In-Ga-Zn oxide (amorphous, 2:1:1 metal atomic ratio), O atom (bonded to 3 In; 3.89 Å from the defect) at an O vacancy holding one H (charge -1; as H on metal; the missing O was bonded to 1 Ga and 2 Zn; nearest metals Zn at 1.6 Å, Ga at 1.6 Å, Zn at 2.2 Å, Zn at 2.6 Å and In at 3.3 Å) / r2SCAN (remark: not checked against measurements; a learned potential made the glass; the structure isn't a minimum in HSE06; it may ionize in a larger cell; metals trap two of the electrons, and in HSE06 such forms are almost never as stable as charge +1; without the cell's charged background, about 0.2 eV higher per unit of positive charge; with the core hole its sign may differ) / O 1s binding energy shift without final-state effects, relative to the O average in the defect-free film -0.54 eV / initial-state O 1s core-level binding energy shift relative to the same atom in the defect-free structure -0.02 eV
M-phase (P21/c) HfO₂ (001) film with 6 layers of metal ions and vacuum on both sides, surface loading of 2 HF for every 26 Å² of each face / r2SCAN+rVV10 (remark: not checked against measurements) / longitudinal surface stress along the 5.09 Å edge of the surface cell (negative if compressive) -0.95 N/m / surface stress perpendicular to the 5.09 Å cell edge (tensile positive) -0.93 N/m / magnitude of the surface stress f_xy (x along the 5.09 Å cell edge) 1.17 N/m
MgCp2 adsorbed on bare monoclinic ZrO2(-111), not dissociated, surface concentration 0.75E14 cm-2 / r2SCAN+rVV10 (remark: partly dissociated, with a bond stretched by over 18%) / adsorbate charge state from Bader charge analysis (net charge, electron gain negative) 0.25 e / vacuum level shift upon adsorption -0.05 eV
α-cristobalite SiO2(101) with 4.9 single silanols per nm², N atom (in C12H34N4Zr; bonded to H, 2 C and Zr; donating an H bond to O) of reacted Zr(NEtMe)4 (turned into C12H34N4Zr (with H2 from the slab, on O)), coverage 0.61 per nm² / r2SCAN ΔSCF on r2SCAN+rVV10 geometries (remark: not checked against measurements; other products may be lower) / N 1s binding energy shift relative to N bonded to 2 C and Zr in gas-phase TEMAZ 2.24 eV / initial-state part of the N 1s shift (relative to N bonded to 2 C and Zr in gaseous Zr(NEtMe)4) 2.28 eV / final-state (screening) part of the N 1s shift (relative to N bonded to 2 C and Zr in gaseous Zr(NEtMe)4) -0.04 eV